diamond cubic silicon, Sb–vacancy pair (Sb<sub>Si</sub>–v<sub>Si</sub>), charge 0, spin 1/2, about Cs symmetry, nucleus: Si with 4 Si at 2.35 to 2.36 Å, 3.83 Å from the atom with the most spin, mean of 2 alike by r2SCAN on HSE06 geometries (remark: the ground state is unsure) => ∫(ρ↑ − ρ↓) dV over the atom's Voronoi cell 0.035 electrons
4H-SiC [P63mc], W on Si's site, 4H polytype, charge +1, spin 1/2, on the quasi-cubic site of Si, about Cs symmetry, nucleus: Si with 4 C at 1.88 to 1.91 Å, 3.17 Å from the atom with the most spin, mean of 2 alike by r2SCAN on HSE06 geometries => ∫(ρ↑ − ρ↓) dV over the atom's Voronoi cell 0.008 electrons